DFT results

With PET-OMat-S+D3(BJ) (machine-learned potential), we obtain for the NbVO5 (010) surface [Cm, no. 8] (slab thickness = 5.6 Å) a surface formation energy of 0.66 J m⁻².